First-principles data

1. gallium arsenide (space group F-43m), periodically ordered alloy containing 1 Al_Ga per 4 Ga lattice sites, cell formula Ga3AlAs4, SG P-43m, charge 0, shear plane (111), shear direction [11-2], other σij = 0: r²SCAN d(Ga–As) of the most stretched bond at shear strain γ = 38.5% 2.552 angstrom, d(Ga–As) of the most stretched bond at shear strain γ = 42% 2.562 angstrom, d(Ga–As) of the most stretched bond at shear strain γ = 45.5% 2.573 angstrom, d(Ga–As) of the most stretched bond at shear strain γ = 49% 2.583 angstrom